Within HSEsol, GeLuScTiO6 (space group R3) (remark: doubtful: it includes the strain energy of another functional's geometry) is found to have an energy of mixing ΔE_mix (reference states: GeSc2TiO6 and GeLu2TiO6, both in space group R3) of -9.955 meV per atom.